Computed values

r²SCAN run on monoclinic HfO2 in P21/c, Sn on Hf's site next to interstitial N, charge +1 finished: Bader charge of O (one atom 1.3 Å from the defect's centre) = -0.92 e, Bader charge of O (one atom 1.7 Å from the defect's centre) = -1.26 e, Bader charge of O (one atom 2.1 Å from the defect's centre) = -1.33 e, Bader charge of O (one atom 2.5 Å from the defect's centre) = -1.29 e, Bader charge of Hf (one atom 2.5 Å from the defect's centre) = 2.58 e, Bader charge of Hf (one atom 2.9 Å from the defect's centre) = 2.66 e